{"compound": "clean molybdenum (110) surface", "system": "reaction Hf(NMe2)4 → Hf(NMe2)3* + NMe2* (Hf(NMe2)4 = tetrakis(dimethylamido)hafnium) at a full inhibitor layer of ethanol (bound by EtOH → C2H5O* + ½ H2; 5.9 per nm²), 1.54 nm² cell, gas at 10 Pa", "method": "transition-state theory on optB88-vdW//r2SCAN+rVV10", "remark": "not checked against measurements; a product has no bond to the surface, and might desorb; the product can fall back, so it assumes a further step that takes 1 s; with estimated vibrations", "log10 of the net rate per site in s⁻¹ at 150 °C, for this reaction in the absence of competing ones": -36.2, "log10 of the net rate per site in s⁻¹ at 250 °C, for this reaction in the absence of competing ones": -32.9, "log10 of the net rate per site in s⁻¹ at 350 °C, for this reaction in the absence of competing ones": -30.7}
{"compound": "amorphous Si3N4 with 4.3 NH2 and 4.3 NH per nm²", "system": "reaction N-H* + Ru(tmm)(CO)3 → N-Ru(CO)3(tmm·H)* (Ru(tmm)(CO)3 = tricarbonyl(trimethylenemethane)ruthenium) at a full inhibitor layer of benzoic acid (bound by PhCOOH + NH2* → C7H5O2* + NH3; 4.3 per nm²), less one molecule per cell,, 1.16 nm² cell, gas at 10 Pa", "method": "transition-state theory on rev-vdW-DF2//r2SCAN+rVV10", "remark": "not checked against measurements; from a constrained structure, not a true saddle; its edge-sharing tetrahedra may be unusually reactive; one patch of a glass that a learned potential made; the product can fall back, so it assumes a further step that takes 1 s; the slab has a lower form; the true top may be higher; with estimated vibrations", "log10 of the net rate per site in s⁻¹ at 150 °C, for this reaction in the absence of competing ones": -36.9, "log10 of the net rate per site in s⁻¹ at 250 °C, for this reaction in the absence of competing ones": -32.5, "log10 of the net rate per site in s⁻¹ at 350 °C, for this reaction in the absence of competing ones": -29.4}
{"compound": "bare W(110)", "system": "reaction Hf(OtBu)4 → Hf(OtBu)3* + OtBu* (Hf(OtBu)4 = tetrakis(tert-butoxo)hafnium) at a full inhibitor layer of 3-hexyne (bound by hexyne → C6H9* + ½ H2; 3.4 per nm²), less one molecule per cell,, 1.48 nm² cell, gas at 10 Pa", "method": "transition-state theory on r2SCAN+rVV10", "remark": "not checked against measurements; the product can fall back, so it assumes a further step that takes 1 s; with estimated vibrations", "log10 of the net rate per site in s⁻¹ at 150 °C, for this reaction in the absence of competing ones": -27.1, "log10 of the net rate per site in s⁻¹ at 250 °C, for this reaction in the absence of competing ones": -26.1, "log10 of the net rate per site in s⁻¹ at 350 °C, for this reaction in the absence of competing ones": -25.4}
{"compound": "amorphous WO3 with 4.1 OH per nm² (a model of tungsten's native oxide)", "system": "reaction [C4H9S]* + MoCl5 → Cl* + [C4H9S]MoCl4 at a full inhibitor layer of butanethiol (bound by BuSH + OH* → C4H9S* + H2O; 4.1 per nm²), less one molecule per cell,, 1.46 nm² cell, gas at 10 Pa", "method": "transition-state theory on r2SCAN+rVV10", "remark": "not checked against measurements; from a constrained structure, not a true saddle; one patch of a glass that a learned potential made; with estimated vibrations", "log10 of the net rate per site in s⁻¹ at 250 °C, for this reaction in the absence of competing ones": -1.9, "log10 of the net rate per site in s⁻¹ at 400 °C, for this reaction in the absence of competing ones": -1.5, "log10 of the net rate per site in s⁻¹ at 550 °C, for this reaction in the absence of competing ones": -1.3}